Computed values

We ran DFT (LDA) on a 2D sheet of ZrSnSe₄ (P2/m, no. 10) (2-layer-thick film) and found that its density of electronic states g(E) within roughly 0.2 eV on either side of the Fermi level is 0.254 states/eV per atom.

When the (0001) surface of corundum V2O3 (R-3c) (4.7 Å film) is calculated with DFT-PBEsol (remark: doubtful), the density of electronic states g(E) within roughly 0.2 eV on either side of the Fermi level is 0.649 states/eV per atom, the spin polarization ratio near the Fermi energy is 88.25 % and the largest on-site spin moment is 1.369 μ_B.